DFT results

crystal, system, theory, remark, "solute segregation energy, referenced to a substitutional site in bulk Mo (negative values favour segregation) [eV]"
Cr at the Σ7 (321)[-111] symmetric tilt grain boundary in bcc Mo, "substituting for Mo 2.9 Å from the boundary plane, one solute atom per 0.93 nm²", r²SCAN, this method missed its lab check, -0.08